a single Al adatom at a close-packed step of Au(100) by r2SCAN+rVV10 (remark: this method missed its lab check on metal adatoms) → adsorption energy at the step's foot, from the free atom (negative if bound) -4.595 eV